Computed values

tetragonal Sr₂YCo₃O₈ (#140) | r2SCAN | maximum local spin moment: 2.790 μB